We ran MACE-MPA-0 (machine-learned potential) on a neutral mercury-on-cadmium antisite defect in CdHg2S3 in No. 8 (30-atom cell, from the pure elements) and found that its formation enthalpy is 1.02 eV.